Calculated properties

clean Cu(111), ordered monolayer of the carboxylic acid C12H25NO2 (R-COOH → RCOO* + ½ H2, R = 11-aminoundecyl), packing density 4.55 molecules/nm², 1 per supercell
functional: rev-vdW-DF2
remark: this kind of calculation missed its lab check; such changes were mostly too negative
work function shift ΔΦ on coating: -1.96 eV